Calculated properties

We ran r2SCAN+rVV10 on the reaction C4H9S* + H2 → BuSH + H* at a full inhibitor layer of butanethiol (bound by BuSH + OH* → C4H9S* + H2O; 3.0 per nm²) on hydroxylated monoclinic ZrO2(-111), with 4.5 bridging OH per nm² (1.33 nm² cell) (remark: the reference surface relaxed to a lower form; the surface rearranged as it relaxed) and found that its newly formed H-Zr bond length in the product is 1.99 Å.